Simulation summary

DFT-r2SCAN run on Al2 Hf1 O5(110) surface (Cmcm, no. 63) finished: surface energy = 1.3 J/m²
r²SCAN+rVV10 run on Ca3 Sn1 Te4(210) surface (P4/mmm, no. 123) finished: surface energy = 0.6 J/m²
DFT-r2SCAN run on A15 Zr3Sn (Pm-3n), (110) surface finished: surface energy = 1.7 J/m²
DFT-r2SCAN run on Er1 Mn6 Sn6(0001) surface (P6/mmm, no. 191) finished: surface energy = 0.8 J/m²
DFT-r2SCAN run on Bi3 Ca1 O6(11-20) surface (R-3, no. 148) finished: surface energy = 0.2 J/m²
DFT-r2SCAN run on NaPb2BiO6 (R3), (0001) surface finished: surface energy = 0.5 J/m²
DFT-r2SCAN run on Ba1 Bi1 Pt2 Sn1(100) surface (P21/m, no. 11) finished: surface energy = 0.7 J/m²
DFT-r2SCAN run on Cu2 Mg1 S3 Se1 Si1(001) surface (Cm, no. 8) finished: surface energy = 0.4 J/m²